DFT results

Sc$_4$Ni$_3$ (#12) by r²SCAN -> average Bader volume per Sc atom 13.3 Å^3, average Bader volume per Ni atom 25.0 Å^3
RbMgUCl6 (P-31c) by r2SCAN+U -> average Bader volume per Rb atom 29.6 Å^3, average Bader volume per Mg atom 5.6 Å^3, average Bader volume per U atom 22.1 Å^3, average Bader volume per Cl atom 35.5 Å^3
KSrInTe3 (Cmcm) by r2SCAN+rVV10 -> average Bader volume per K atom 23.4 Å^3, average Bader volume per Sr atom 20.4 Å^3, average Bader volume per In atom 23.8 Å^3, average Bader volume per Te atom 52.6 Å^3
La$_4$IrZn (#216) by r²SCAN -> average Bader volume per La atom 28.6 Å^3, average Bader volume per Ir atom 31.3 Å^3, average Bader volume per Zn atom 29.6 Å^3
CaLa3Ag2 (Pmc21) by r²SCAN -> average Bader volume per Ca atom 17.4 Å^3, average Bader volume per La atom 29.7 Å^3, average Bader volume per Ag atom 40.2 Å^3
C$_{14}$H$_6$N$_4$O$_7$ (#4) by r2SCAN+rVV10 -> average Bader volume per C atom 9.4 Å^3, average Bader volume per H atom 6.0 Å^3, average Bader volume per O atom 15.7 Å^3, average Bader volume per N atom 10.8 Å^3
BaMgZnAl$_2$ (#44) by r²SCAN -> average Bader volume per Ba atom 27.8 Å^3, average Bader volume per Mg atom 8.8 Å^3, average Bader volume per Zn atom 30.0 Å^3, average Bader volume per Al atom 28.0 Å^3
MgCd$_5$P$_2$Cl$_6$ (#164) by r2SCAN+rVV10 -> average Bader volume per Mg atom 5.8 Å^3, average Bader volume per Cd atom 21.0 Å^3, average Bader volume per P atom 26.1 Å^3, average Bader volume per Cl atom 29.8 Å^3